DFT results

With DD-PBE0 on HSE06 geometries, we obtain for a defect pair of a N-for-P substitution and an O-for-P substitution (NP–OP) in GaP (charge 0, spin 1/2, about Cs symmetry, nucleus: P with 4 Ga at 2.36 Å, 6.02 Å from the atom with the most spin, mean of 2 alike) (remark: the isotropic part lacks core polarization) an isotropic hfcc a(³¹P) of 38.7 MHz and a ³¹P anisotropic hyperfine coupling constant b (A∥ = a + 2b) of 5.10 MHz.
With PBEsol on HSE06 geometries, we obtain for Au on In's site in zinc-blende InP (space group F-43m) (charge +1, spin 3/2, about Td symmetry, nucleus: P with 1 Au at 2.45 Å and 3 In at 2.58 Å, 2.45 Å from the atom with the most spin, mean of 4 alike) (remark: the ground state is unsure; a mean over unlike nuclei or directions; not a gapped ground state in this method; the isotropic part lacks core polarization; in a test radical the isotropic part was over 25% off the all-electron value) an isotropic hfcc a(³¹P) of 48.9 MHz and a ³¹P anisotropic hyperfine coupling constant b (A∥ = a + 2b) of 18.4 MHz.